formula, system, functional, remark, ΔE_TS relative to a lone neutral passivated DB and HCl gas [eV], FS energy vs. lone neutral passivated center and HCl(g) [eV], reaction energy ΔE_r with non-interacting reactants and non-interacting products [eV]
O3≡Si• dangling bond near the SiO₂/Si(110) interface, "4.3 Å into the amorphous SiO2 from interface 2, total charge 0, reaction: Si-H + HCl → Si-Cl + H2", r2SCAN+rVV10, one path at one site in one model; not checked against measurements, 1.68, -0.81, -0.82